{"formula": "the reaction CH2NH2* → CHNH2* + H* on Si-terminated CoSi2(111)", "xc": "r2SCAN+rVV10//rev-vdW-DF2", "remark": "the same calculation in rev-vdW-DF2 missed its lab check", "activation energy from the adsorbed reactant [eV]": 0.55}
{"formula": "surface reaction Al(CH3CH(CH2)CH3)3(ads) → Al(CH3CH(CH2)CH3)2(ads) + CH3CH(CH2)CH3(ads) on Al3Sc(111) with mixed Al/Sc termination", "xc": "r2SCAN+rVV10//rev-vdW-DF2", "remark": "the same calculation in rev-vdW-DF2 missed its lab check", "activation energy from the adsorbed reactant [eV]": 0.24, "TS energy vs. gas-phase reactant [eV]": -1.35}
{"formula": "the reaction CH3C(O)CHC(CH2)O* → CH2C(O)CHC(CH2)O* + H* on Ru(10-15)", "xc": "rev-vdW-DF2", "remark": "this method missed its lab check", "activation energy from the adsorbed reactant [eV]": 0.23}
{"formula": "MoOCl4* dissociation to MoCl4* + O* at the (110) surface of molybdenum", "xc": "optB88-vdW//rev-vdW-DF2", "remark": "the same calculation in rev-vdW-DF2 missed its lab check; the saddle has no imaginary mode on a rigid slab; it probably has a faster way to split; further bonds break past the saddle", "activation energy from the adsorbed reactant [eV]": 0.12, "TS energy vs. gas-phase reactant [eV]": -5.86}